compound; symmetry; system; functional; remark; result
hexagonal B2Rh3Sc; P6/mmm, no. 191; in the unit cell of YRh3B2; r²SCAN; -; "density of states within about 0.2 eV of the Fermi level 0.388 states/eV per atom; Drude plasma energy (mean over directions) 4.735 eV; Drude plasma energy (in the basal plane) 2.832 eV; Drude plasma energy (along c) 7.157 eV; resistivity times mean free path, ρλ (mean over directions) 12.72 10⁻¹⁶ Ω m²; resistivity times mean free path, ρλ (in the basal plane) 29.09 10⁻¹⁶ Ω m²"
orthorhombic RuW5; Cmmm, no. 65; -; r²SCAN; -; "density of states within about 0.2 eV of the Fermi level 0.779 states/eV per atom; Drude plasma energy (mean over directions) 6.710 eV; resistivity times mean free path, ρλ (mean over directions) 6.958 10⁻¹⁶ Ω m²"
hexagonal aluminum diboride; P6/mmm, no. 191; -; OFR2; -; density of states within about 0.2 eV of the Fermi level 0.124 states/eV per atom
orthorhombic CLaNi2P; Cmcm, no. 63; -; GGA-PBEsol; -; density of states within about 0.2 eV of the Fermi level 0.787 states/eV per atom
hexagonal yttrium disilicide; P6/mmm, no. 191; ε = +1.6% along [0001], all other strain components zero; GGA-PBEsol; -; "density of states within about 0.2 eV of the Fermi level 0.579 states/eV per atom; mean Fermi velocity 7.011 10⁵ m/s; energy relative to the unstrained cell 2.110 meV/atom; uniaxial stress, positive in tension 2.102 GPa"
tetragonal CaPd2Zr; P4/mmm, no. 123; -; optB88-vdW; -; density of states within about 0.2 eV of the Fermi level 0.668 states/eV per atom
rhombohedral GeIn2O; R-3m, no. 166; -; HSE; doubtful; density of states within about 0.2 eV of the Fermi level 0.206 states/eV per atom
HfZr2Cu; P4/mmm; +1.6% biaxial strain in the (001) plane, other dimensions held; GGA-PBEsol; -; "density of states within about 0.2 eV of the Fermi level 0.875 states/eV per atom; mean Fermi velocity 2.848 10⁵ m/s; energy relative to the unstrained cell 7.540 meV/atom; mean in-plane stress, positive in tension 3.817 GPa"
cubic perovskite BaNbO3; -; P = 15 GPa; r²SCAN; -; "density of states within about 0.2 eV of the Fermi level 0.225 states/eV per atom; shear modulus (Hill average) 116.0 GPa; Young's modulus (Hill average) 301.4 GPa; elastic constant C11 462.5 GPa; elastic constant C12 143.5 GPa; elastic constant C44 93.57 GPa"
tetragonal Ba2O; P4/nmm, no. 129; -; DFT-LDA; -; density of states within about 0.2 eV of the Fermi level 0.723 states/eV per atom
Heusler Fe2GaTi; -; -; GGA-PBEsol; -; "density of states within about 0.2 eV of the Fermi level 0.882 states/eV per atom; mean Fermi velocity 1.973 10⁵ m/s; spin polarisation near the Fermi level -78.33 %; largest spin moment on one atom 0.564 μB"
cubic AuInMg; F-43m, no. 216; -; HSE; -; "density of states within about 0.2 eV of the Fermi level 0.324 states/eV per atom; mean Fermi velocity 13.10 10⁵ m/s"
cubic SbSnV6; Pm-3, no. 200; -; HSEsol+SOC; -; density of states within about 0.2 eV of the Fermi level 0.469 states/eV per atom
HfTiPd2Cu2Al2; P-4m2; -; SCAN; -; density of states within about 0.2 eV of the Fermi level 0.424 states/eV per atom
tetragonal Cu4Hg; I4/m, no. 87; ε = +2% along [110], all other strain components zero; GGA-PBEsol; -; "density of states within about 0.2 eV of the Fermi level 0.289 states/eV per atom; energy relative to the unstrained cell 2.756 meV/atom; uniaxial stress, positive in tension 3.352 GPa"
cubic AlFeMnW; F-43m, no. 216; (001)-plane biaxial strain: +2%, cell clamped out of plane; r2SCAN+rVV10; -; "density of states within about 0.2 eV of the Fermi level 0.145 states/eV per atom; energy relative to the unstrained cell 18.70 meV/atom; mean in-plane stress, positive in tension 11.72 GPa"
hexagonal C2SiTa; P6_3mc, no. 186; -; GGA-PBEsol; -; "density of states within about 0.2 eV of the Fermi level 0.342 states/eV per atom; shear modulus (Hill average) 102.1 GPa; Young's modulus (Hill average) 263.2 GPa; elastic constant C11 393.7 GPa; elastic constant C12 119.9 GPa; elastic constant C13 123.5 GPa"
MgScTiCSn; Pmmm; -; HSE; -; "density of states within about 0.2 eV of the Fermi level 0.391 states/eV per atom; shear modulus (Hill average) 88.41 GPa; Young's modulus (Hill average) 210.7 GPa; Poisson's ratio (Hill average) 0.192; longitudinal speed of sound in a polycrystal 6.855 km/s; transverse speed of sound in a polycrystal 4.233 km/s"
trigonal GaIn2La3; P-3m1, no. 164; -; GGA-PBEsol; -; "density of states within about 0.2 eV of the Fermi level 0.626 states/eV per atom; shear modulus (Hill average) 23.47 GPa; Young's modulus (Hill average) 61.70 GPa; elastic constant C11 97.79 GPa; elastic constant C12 39.64 GPa; elastic constant C13 27.95 GPa"
trigonal BCd2; P-3m1, no. 164; in the unit cell of Mg2B; HSE; -; density of states within about 0.2 eV of the Fermi level 0.207 states/eV per atom
trigonal C4Si2TaW; P3m1, no. 156; -; HISS; -; density of states within about 0.2 eV of the Fermi level 0.216 states/eV per atom
tetragonal Au3In; P4/mmm, no. 123; -; DFT-LDA; -; "density of states within about 0.2 eV of the Fermi level 0.386 states/eV per atom; mean Fermi velocity 9.650 10⁵ m/s"
trigonal Al3Ru; P-3m1, no. 164; -; revTPSS; -; density of states within about 0.2 eV of the Fermi level 0.553 states/eV per atom
tetragonal AlHfIn2; I-4m2, no. 119; -; GGA-PBEsol; -; "density of states within about 0.2 eV of the Fermi level 0.330 states/eV per atom; mean Fermi velocity 6.730 10⁵ m/s"